At the r²SCAN level, In3Pd4 (I4/mmm) shows a crystal density of 10.31 g/cm^3, a mean nearest-neighbour distance of 2.746 angstrom, a cell parameter a of 3.502 angstrom, a unit-cell parameter c of 20.23 angstrom and a mean Pd-site bond distance (CN = 10) of 2.862 angstrom.